Simulation summary

[r²SCAN+D4] V2O5 in C2/m: rigidity modulus = 38 GPa, Young modulus = 97 GPa
[r²SCAN] (11-20) Pt₃Au₃Zn₂Al₄ surface in P-3m1, No. 164: E_vac − EF = 4.84 eV